Simulation summary

The reaction Ru(chd)(CO)3 → RuC9H8O3* (in which its C bonds to the surface's O; Ru(chd)(CO)3 = tricarbonyl(1,3-cyclohexadiene)ruthenium) on monoclinic ZrO2(-111), hydroxylated (4.5 bridging OH per nm²) (in-plane cell area 1.33 nm²) was studied in r2SCAN+rVV10, where its C-O distance at the transition state (a bond that the reaction forms) equals 1.91 Å and its lower bound on the transition state's imaginary frequency equals 262 cm-1.